ordered Mg₀.₅Hg₀.₅Te in #160
functional: HSE06 + spin-orbit coupling
intrinsic Seebeck coefficient along the a axis at 600 K: -382 μV K⁻¹
intrinsic Seebeck coefficient along the a axis at 900 K: -272 μV K⁻¹
undoped thermopower at 600 K with ∇T along c: -566 μV K⁻¹
undoped thermopower at 900 K with ∇T along c: -368 μV K⁻¹

2H-WSe2 in P63/mmc
functional: HSE06 + spin-orbit coupling
intrinsic Seebeck coefficient along the a axis at 900 K: -21 μV K⁻¹
undoped thermopower at 900 K with ∇T along c: -388 μV K⁻¹